| crystal | symmetry | system | functional | remark | result |
|---|---|---|---|---|---|
| c-BN | - | Be-Be pair (BeB–BeB), charge -1, spin 1/2, about C2v symmetry, nucleus: N with 3 B at 1.53 to 1.55 Å and 1 Be at 1.68 Å, 2.6 Å from the atom with the most spin, mean of 2 alike | PBEsol on HSE06 geometries | - | ¹⁴N isotropic hyperfine coupling constant 5.79 MHz; dipolar hyperfine coupling T of ¹⁴N (A∥ = A$_{iso}$ + 2T) 5.55 MHz; C$_Q$(¹⁴N) -1.17 MHz; net spin within the atom's Voronoi cell 0.094 electrons |
| beta-Si$_3$N$_4$ | - | substitutional vanadium on the Si site, charge -1, spin 1, about Cs symmetry, nucleus: N with 2 Si at 1.69 Å and 1 V at 1.94 Å, 1.94 Å from the atom with the most spin | DD-PBE0 on HSE06 geometries | - | ¹⁴N isotropic hyperfine coupling constant -4.57 MHz; dipolar hyperfine coupling T of ¹⁴N (A∥ = A$_{iso}$ + 2T) 0.10 MHz; net spin within the atom's Voronoi cell 0.028 electrons |
| GaN | - | Ca-Be pair (CaGa–BeGa), charge -1, spin 1/2, about C1 symmetry, nucleus: N with 1 Be at 1.79 Å and 3 Ga at 1.94 to 1.95 Å, 2.65 Å from the atom with the most spin | DD-PBE0 on HSE06 geometries | - | ¹⁴N isotropic hyperfine coupling constant 15.1 MHz; dipolar hyperfine coupling T of ¹⁴N (A∥ = A$_{iso}$ + 2T) 5.23 MHz; C$_Q$(¹⁴N) -0.77 MHz; net spin within the atom's Voronoi cell 0.099 electrons |
| AlN | - | Y-Mg pair (YAl–MgAl), charge +1, spin 1, about C1 symmetry, nucleus: N with 2 Al at 1.88 to 1.91 Å, 1 Mg at 2.10 Å and 1 Y at 2.19 Å, with the most spin | r2SCAN on HSE06 geometries | in a test radical the isotropic part was over 25% off the all-electron value | ¹⁴N isotropic hyperfine coupling constant 21.2 MHz; dipolar hyperfine coupling T of ¹⁴N (A∥ = A$_{iso}$ + 2T) 14.9 MHz |
| rutile SnO$_2$ | P4$_2$/mnm, no. 136 | N-In pair (NO–InSn), charge +3, spin 1/2, about C1 symmetry, nucleus: N with 2 O at 1.34 to 1.36 Å and 1 In at 2.29 Å, part of the defect and with the most spin | PBEsol on HSE06 geometries | - | ¹⁴N isotropic hyperfine coupling constant 24.8 MHz; dipolar hyperfine coupling T of ¹⁴N (A∥ = A$_{iso}$ + 2T) 32.0 MHz; C$_Q$(¹⁴N) 4.77 MHz; net spin within the atom's Voronoi cell 0.530 electrons |